Q: What does r2SCAN meta-GGA give for RuSb4 in P21/c?
A: The electronic density of states near the Fermi level (within about 0.2 eV) is 0.329 states/eV per atom.

Task: estimate the r2SCAN meta-GGA result for Sr2ZnBi2 in Ibam (remark: doubtful: the gap is so narrow that the bands may be crossed or inverted).
Answer: calculated min. direct gap 0.536 eV

Task: estimate the rSCAN result for a sheet of RuPd4AlI2.
Answer: calculated E_gap 0.00 eV

Task: estimate the PBE+D3(BJ) result for cubic SiS₂ in Pa3̄.
Answer: formation enthalpy -0.35 eV/atom
Experimentally, SiS2 (Ibam) has a formation enthalpy of -250.6 kJ/mol (298 K).